DFT-r2SCAN gives tetragonal NbNiAl [I4mm, No. 107] a real part of the dielectric function at 633 nm of 5.2 and an absorptive part ε_2 of the complex permittivity for 633 nm light of 20.
DFT-r2SCAN gives hexagonal Mg₁₄NiSn [P6̄m2, No. 187] a real part of the dielectric function at 633 nm of -31 and an absorptive part ε_2 of the complex permittivity for 633 nm light of 23.
DFT-r2SCAN gives monoclinic Ca₂Ir₂Zn₃ [C2/m, No. 12] a real part of the dielectric function at 633 nm of -6.8 and an absorptive part ε_2 of the complex permittivity for 633 nm light of 13.
DFT-r2SCAN gives MoCoP2 [Pnma] a real part of the dielectric function at 633 nm of 9.9 and an absorptive part ε_2 of the complex permittivity for 633 nm light of 19.
DFT-r2SCAN predicts that Pt3Bi2S2 [C2/m] has a real part of the dielectric function at 633 nm of 2.6 and an absorptive part ε_2 of the complex permittivity for 633 nm light of 19.
DFT-r2SCAN gives tetragonal HfZrMoRh [P4mm, No. 99] a real part of the dielectric function at 633 nm of -2.2 and an absorptive part ε_2 of the complex permittivity for 633 nm light of 22.
DFT-r2SCAN gives tetragonal LaPd₂BiAs [P4/nmm, No. 129] a real part of the dielectric function at 633 nm of 4.1 and an absorptive part ε_2 of the complex permittivity for 633 nm light of 16.
DFT-r2SCAN gives trigonal Hf₄In₂CP [P3̄m1, No. 164] a real part of the dielectric function at 633 nm of 2.0 and an absorptive part ε_2 of the complex permittivity for 633 nm light of 20.